Simulation summary

1. reduced-density amorphous InGaZnO4 (ρ = 5.24 g cm⁻³), O atom (neighbours Ga at 1.89 Å (which has 4 O), Ga at 1.94 Å (4 O), Zn at 2.03 Å (4 O), Zn at 2.10 Å (5 O)), defect-free, quenched sample 2: LAK ΔSCF on r2SCAN geometries (remark: not checked against measurements; a learned potential made the glass) core-electron binding energy shift ΔCEBE of O 1s from the O mean in the defect-free film 0.80 eV